Within r2SCAN+rVV10, the reaction Si-H* + AlCl3 → Si-Cl* + AlHCl2 (ligand's swap with surface hydrogen) on Si(100)-(2×1), with one H on each dimer atom (1.18 nm² cell) is found to have a saddle-point distance R(Si···Cl) of the bond formed in the reaction of 2.52 Å, a saddle-point distance R(Al···H) of the bond formed in the reaction of 1.66 Å, a TS bond length of the scissile Si-H bond of 1.82 Å and a TS bond length of the scissile Al-Cl bond of 2.20 Å.